Crystal, Space group, System, Functional, Remark, Result
InAl3As4, P-43m, "Ta on Al's site, an ordered alloy, with the pure elements as reservoirs", r2SCAN with HSE06 band edges, not checked against measurements, defect formation energy E^f for a mid-gap Fermi level 2.65 eV; thermodynamically stable charge state at EF = E_VBM + Eg/2 0.00 e
antipolar Pbca phase of HfO2 with Al substituted on 12.5% of the cation sites and 3.12% of the O sites vacant for charge compensation, -, "in-plane cell vectors of the polar phase's (001) plane scaled by +2% biaxial strain, own orientation of lowest energy, one special quasi-random Hf28Al4O62 cell", DFT-LDA, not checked against measurements; a more distorted form of the stress-free polar phase is lower, energy relative to the polar o-phase (Pca2_1) film 7.2 meV per formula unit
Al2 Pt1, Fm-3m, "V_Al–S complex, sulfur with 4 Pt and 6 Al in its coordination shell", r2SCAN meta-GGA, "not checked against measurements; the lowest interstitial has a host atom off its site, which may take a high barrier to reach; in the undisturbed crystal it would dissolve less, bind to vacancies much more strongly and perhaps move faster", interstitial S–vacancy binding energy without zero-point correction (positive = attractive) 0.70 eV; E_bind(S_i–vacancy) incl. ZPE (attraction positive) 0.70 eV
gas-phase reaction MoOCl4 + Si(OH)3(Si(OH)3) → MoO(Si(OH)3)Cl3 + SiCl(OH)3, -, "second reactant: a molecular model of an oxygen vacancy, which is an Si-Si bond; surface modeled: silica", r2SCAN-D4//ωB97X-D3(BJ), "not checked against measurements; a species has a lower, rearranged form", heat of reaction ΔH at 298 K -72.9 kJ mol⁻¹
additional B atom in a-Ti35Al15N50, -, "in one cell, at the highest saddle of the easiest endless path, with nearby atoms N 1.43, N 1.44, Ti 2.23, Ti 2.33, Ti 2.53 Å away, without zero-point energy", r2SCAN meta-GGA, "not checked against measurements; a cell of the glass isn't fully settled; the settled glass's own saddles weren't calculated, which makes the barrier unsure; for H in metallic glasses such barriers are mostly above the measured ones; a learned potential made the glass", "Ea for permeation per atom, referenced to α-rhombohedral B 2.27 eV"
Co diffusion in bulk hcp Ru, -, -, r2SCAN meta-GGA, this method missed its lab check, migration energy of the substitutional cobalt–ruthenium vacancy complex 2.04 eV
the aqueous cleavage of the Si-O bond of Si(OH)3-OH by OH⁻, -, "4 further explicit waters, etchant at 1 mol/L, associative path", DLPNO-CCSD(T)/CBS//B3LYP-D4 plus ωB97M-V/SMD solvation, this method missed its lab check, activation free energy at 25 °C (largest rise from the reactants or any earlier minimum) 50.8 kJ mol⁻¹; log10 of the Eyring rate constant per bond (s⁻¹) at 25 °C and 1 M etchant 3.9
amorphous In-Ga-Zn oxide (In:Ga:Zn = 1:2:1), -, "Zn atom (bonded to 4 O at 1.91 to 2.04 Å), defect-free, quenched sample 6", r2SCAN with semicore states, such values missed their lab check; a learned potential made the glass, ⁶⁷Zn quadrupole coupling constant (C_Q) -16.1 MHz
Co in place of Ru at the Σ = 9 (221) symmetric tilt grain boundary (tilt axis [1-10]) in CsCl-type RuAl, -, "solute swapped for a Ru atom 1.3 Å from the plane of the boundary, one per 0.80 nm² of boundary area", r2SCAN meta-GGA, not checked against measurements, "solute segregation energy, referenced to a substitutional site in bulk RuAl (negative values favour segregation) -0.08 eV"
Si, Fd-3m, "interstitial Au at the Frank partial of interstitial type, Burgers vector 1/3⟨111⟩, line along ⟨110⟩, fault plane (111), core structure: 5/7 ring, with every atom fourfold, one defect per 15.4 Å of line", dielectric-dependent r2SCAN hybrid on r2SCAN geometries, the same calculation in r2SCAN missed its lab check, "segregation energy to the dislocation for charge state +1, sign chosen so that positive means attraction 2.02 eV"
C, Fd-3m, "B on C's site next to O on C's site, charge -2, spin 1/2, about C1 symmetry, nucleus: C with 4 C at 1.53 to 1.55 Å, 2.33 Å from the atom with the most spin, the lower in isotropic coupling's size of 2 such", PBEsol on HSE06 geometries, -, isotropic HFCC for ¹³C 33.7 MHz; axial component b of the carbon-13 hyperfine tensor (A∥ = a + 2b) 2.53 MHz; spin-up minus spin-down electron count in the atom's Voronoi cell 0.026 electrons
Au, Fm-3m, "free-standing 0.71 nm thick (111) film, 3 atomic layers, with 6.8 N atoms/nm² adsorbed in an ordered layer on the top face, 300 K, current along [10-1], by projection on atomic spheres", r2SCAN meta-GGA, the adsorbed layer is unstable against desorbing as molecules, "G_ads/G_total (ballistic, adsorbed N) 14.4 %; ballistic conductance projected onto layer 1 from the top, normalized to the total 29.3 %; ballistic conductance projected onto layer 2 from the top, normalized to the total 24.5 %; ballistic conductance projected onto layer 3 from the top, normalized to the total 31.8 %"
amorphous Ga-Zn-O with Ga:Zn = 2:1, -, "O atom (bonded to 2 Ga and 1 Zn; 3.99 Å from the defect) at interstitial H (charge -1; as H on metal; nearest metals Ga at 1.6 Å, Zn at 1.9 Å, Ga at 3.0 Å, Ga at 3.3 Å and Ga at 3.6 Å)", HSE06 on r2SCAN geometries, such values missed their lab check; a learned potential made the glass; usually not the lowest form at this charge; includes a lasting rearrangement of the glass, C_Q(¹⁷O) 5.68 MHz
Ga-N hydrolysis step in acidic wet etching of GaN (modeled by the Ga(OH)F(H2O)-NHGa(OH)2(H2O) cluster) with aqueous H3O⁺, -, "hydrolysis reaction, 3 additional explicit waters, etchant concentration 1 mol/L", PBE0-D3(BJ)/SMD//B3LYP-D4, "this method missed its lab check; includes the metal's uptake of water; the metal may hold too few waters; forms with a further bridge, which can be much lower, were left out", "G(reactant complex) − G(separated reactants) at 25 °C -13.5 kJ mol⁻¹; ΔG(TS) relative to separated reactants (Ga–N bond breaking, H transfer, 25 °C) 47.4 kJ mol⁻¹; product-complex free energy at 25 °C, referenced to the free reactants -30.3 kJ mol⁻¹"
gas-phase dissociative electron attachment e⁻ + Pt(MeCp)Me2(NH2) → Pt(MeCp)Me2 + NH2⁻, -, -, PBE0-D3(BJ)//ωB97X-D3(BJ), not checked against measurements, reaction threshold energy from thermochemistry at 0 K 1.53 eV
the gas-phase protolysis Rh(CH2CHCH2)3 + CH3SH → Rh(CH2CHCH2)2(CH3S) + CH3CHCH2, -, -, ωB97M-V//ωB97X-D3(BJ), -, ratio of the Eckart tunneling-corrected to the uncorrected rate constant for the highest TS at 100 °C 2.8; ratio of the Eckart tunneling-corrected to the uncorrected rate constant for the highest TS at 200 °C 1.9; ratio of the Eckart tunneling-corrected to the uncorrected rate constant for the highest TS at 300 °C 1.6; ratio of the Eckart tunneling-corrected to the uncorrected rate constant for the highest TS at 400 °C 1.4
an O vacancy with 2 N in place of 2 O beside it near the interface of amorphous HfO2 on amorphous In2O3, -, 1.0 Å into the amorphous HfO2 from interface 1, TASK, one site in one model; shallow levels aren't counted; involves a charge at which two N have bonded as N2 or its anion; the defect moves or rebonds away from this site; includes a wider rearrangement of the stack; its depth differs with its charge, stable charge state at the VBM of amorphous In2O3 6 e; q at EF = E_CBM of amorphous In2O3 2 e
4H-SiC, -, "Mg–Ti complex (Mg_Si–Ti_Si), kk configuration on Si sites, total magnetic moment 2 μ_B for q = 0 and 1 μ_B for q = -1", r2SCAN meta-GGA, the spin is unsure; such values missed their lab check, emission FWHM at 0 K for electron capture in charge state 0 0.33 eV
dissociative electron capture by Sc(OAc)3 in the gas phase giving Sc(OAc)2 + OAc⁻, -, -, PBE0-D3(BJ)//ωB97X-D3(BJ), not checked against measurements, reaction threshold energy from thermochemistry at 0 K 2.50 eV
2H-MoSe2, -, Pd-on-Mo substitution, r2SCAN+rVV10 with HSE06 band edges, such peaks were too low in GaN, emission maximum assuming radiative electron capture by a center of charge 0 0.61 eV
GaN(10-10) with all Ga on-top sites singly occupied by NH2 and all N on-top sites by H, -, "band of the rock of CH3 bonded to Si (the highest in wavenumber of 3 such; 3 modes per cell) at the reacting site after the step N-H* + SiMe3(NMe2) → N-SiMe3* + HNMe2, A_cell = 1.0 nm²", rev-vdW-DF2, not checked against measurements; the product may have lower forms, IR band intensity per simulation cell (electric field along the surface normal) 18 km/mol
w-AlN, -, "Mg interstitial, electrically neutral", r2SCAN + T-matrix, not checked against measurements, "lowest frequency of resonant phonon scattering, identified from phase shifts, sharp or broad 4.3 THz"
"OH-covered monoclinic HfO2(-111) (2.3 terminal OH nm⁻², 2.3 bridging OH nm⁻²)", -, "band of the bend of OH bonded to two Hf (the highest in wavenumber of 4 such; 2 modes per cell) at the reacting site after the step (O)2HfCl2* + H2O → (O)2HfCl(OH)* + HCl (earlier: HfCl4 binds at O-H and loses Cl as HCl, then the grafted group loses Cl as HCl to another O-H), A_cell = 1.3 nm²", DFT (PBEsol), such values missed their lab check in r2SCAN+rVV10; the product may have lower forms, harmonic freq. (intensity-weighted avg.) 1136 cm⁻¹
SiF3CH3* → CH3* + SiF3* on the Ni/Si-terminated NiSi(010) surface (b < a < c), -, -, harmonic transition-state theory on RPBE//rev-vdW-DF2, "only an estimate, as no saddle converged", base-10 logarithm of the per-site reverse rate constant in s⁻¹ at 300 °C and unit coverages -3.6; log10 of the reaction probability per gas-surface collision at 300 °C -18.7
SiO2 layer on Si0.75Ge0.25(110) strained to match silicon in-plane, -, "Si dangling bond (backed by three Si, a centre of the Pb family) with P in place of the Si near the interface, at a depth of 0.8 Å in the Si0.75Ge0.25 from interface 2", HISS, one site in one model; not checked against measurements, passivation reaction energy (negative if exothermic) exchanging atoms with black P and Si (Fermi level at mid-gap of Si0.75Ge0.25) -1.53 eV
Rh, Fm-3m, "cleavage through a sheet of Zr on Rh sites in the (111) plane, 4.0 Zr per nm² or 1 per 4 primitive cells of the plane, neutral cell, cut between atomic planes 2.19 Å apart, with Zr on the relaxed surface after cleaving", r2SCAN meta-GGA, r2SCAN probably overstates the clean faces' magnetism, workfunction (of the face with Zr) 4.62 eV
amorphous SiO2 with 4.1 OH per nm², -, "reaction O-H* + O-SiH2Me* → (O)2SiHMe* + H2 (later ligand exchange; following O-H* + SiH3Me → O-SiH2Me* + H2; the grafted Si is bonded to one O of the surface), 1.45 nm² cell", transition-state theory on r2SCAN+rVV10, this method missed its lab check on barriers; one patch of a glass that a learned potential made, log10 of the rate constant in s⁻¹ at 100 °C -3.6; log10 of the rate constant in s⁻¹ at 200 °C -0.4; log10 of the rate constant in s⁻¹ at 300 °C 1.7; log10 of the rate constant in s⁻¹ at 400 °C 3.2
Ir1 O2, P42/mnm, "Cl interstitial, other low-energy position, Cl in place of a host O pushed off-site, Cl neighbors Ir ×3 and O ×5, Cl offset 0.38 Å from the nearest regular O lattice site", r2SCAN meta-GGA, -, Bader charge on Cl -0.27 e; Cl Bader volume 14.7 Å^3
single Ru adatom on Sb-substituted Ta(110) (Sb in 1/4 of the top layer), -, -, transition-state theory on PBEsol with r2SCAN+rVV10's prefactor, "not checked against measurements; the adatom is metastable, as it's lower once it enters or rearranges the surface; probably depends on the cell's size; the added element's arrangement is assumed; the prefactor is assumed, and may be tenfold off", exchange rate per path with a surface atom at 25 °C 18 s⁻¹; exchange rate per path with a surface atom at 100 °C 3300 s⁻¹; exchange rate per path with a surface atom at 250 °C 1.2e+06 s⁻¹; exchange rate per path with a surface atom at 400 °C 3.1e+07 s⁻¹
gaseous FeCpCl(CO)2, -, name: dicarbonylchloro(cyclopentadienyl)iron, G0W0@ωB97X-D3(BJ)//ωB97X-D3(BJ), not checked against measurements, "EB of occupied level 7 (numbered from the HOMO, degenerate levels grouped) 10.4 eV; EB of occupied level 8 (numbered from the HOMO, degenerate levels grouped) 10.5 eV; EB of occupied level 9 (numbered from the HOMO, degenerate levels grouped) 13.9 eV; EB of occupied level 10 (numbered from the HOMO, degenerate levels grouped) 14.0 eV; EB of occupied level 11 (numbered from the HOMO, degenerate levels grouped) 14.7 eV; EB of occupied level 12 (numbered from the HOMO, degenerate levels grouped) 15.2 eV"
scission of the Si-N bond of SiF3-N(SiH3)2 (a Si3N4 model cluster) by OH⁻ in aqueous solution, -, "4 added explicit waters, c(etchant) = 1 mol/L, along the associative path", ωB97M-V/SMD//B3LYP-D4, "this method missed its lab check; no saddle was found, so a constrained structure stands in for it; in ωB97M-V/SMD it lies below a neighboring minimum, so is no barrier from that side", "relative Gibbs energy of TS1 (Si-O formation, 25 °C, separated reactants taken as zero) 30.9 kJ mol⁻¹"
Si0.5Ge0.5(100)-2×1 with 1 ML of H (one on every dimer atom), -, "surface Si atom (bonded to 2 Si and Ge, and to In of the adsorbate; level with the adsorbate-free surface's top heavy atom) beside the adsorbed product of the step Si-H* + InMe3 → Si-InMe2* + CH4, surface coverage 0.82 nm⁻²", PBEsol ΔSCF on r2SCAN+rVV10 geometries, "its lab check passed, but had no case like this; one random arrangement of the alloy; the product may have lower forms", BE(Si 2p3/2) relative to E_vac of the surface prior to adsorption (single-line experimental calibration) 103.90 eV; Si 2p3/2 relative binding energy (substrate line set to zero) -0.19 eV